First-principles data

According to DFT-LDA, the (110) face of FeCr₂Se₄ in C2/m (thickness t = 10.2 Å) has a net spin moment of 1.05 Bohr magnetons per atom.

At the SevenNet-0 (machine-learned potential) level, In₂SiO₅ in P1̄ shows an E_form of -2.05 eV/atom.

According to r2SCAN meta-GGA, the (110) face of ordered TiIn₀.₅Al₀.₅ in P4/mmm (thickness t = 6.1 Å) has an electronic DOS in a window of about ±0.2 eV centered on the Fermi energy of 1.130 states/eV per atom.

At the DFT (PBEsol) level, the (001) face of ordered Si₀.₅Sn₀.₅ in Fmmm (11.0 Å thick hydrogen-passivated film) shows an electronic DOS in a window of about ±0.2 eV centered on the Fermi energy of 0.049 states/eV per atom and an E_surf with the bulk solid and H₂ molecules as reference states of 0.736 J/m2.